rev-vdW-DF2//r2SCAN+rVV10 run on (11-20) face of 4H-SiC, initially bare, after uptake of 14.9 H per square nanometre, reaction H(g) → H(surface), 1.07 nm² cell (remark: r2SCAN+rVV10 missed its lab check on metals) finished: mean reaction energy (from zero up to this coverage) = -3.64 eV